Calculated properties

compound; case; functional; remark; ⁷¹Ga quadrupolar coupling constant C_Q [MHz]
InGaZnO4 (amorphous, quench rate = 270 K/ps); "Ga atom (bonded to 4 O; 3.35 Å from the defect) at an O vacancy (charge +2; the missing O was bonded to 2 In, 1 Ga and 1 Zn; nearest metals In at 2.3 Å, Zn at 2.5 Å, In at 3.0 Å, Ga at 3.3 Å and Ga at 3.4 Å)"; HSE06 on r²SCAN geometries; "such values missed their lab check; a learned potential made the glass; includes a lasting rearrangement of the glass"; 27.6